DFT results

- Ba₂OS in Pmn2₁, No. 31: r2SCAN+rVV10 energy of formation -2.56 eV per atom
- MgIr₄Sn₆ in I4̄2m, No. 121: DFT (r2SCAN) colour CIELAB (L*) 71, colour CIELAB (a*) 0.00, colour CIELAB (b*) -4, colour CIELAB (C*) 4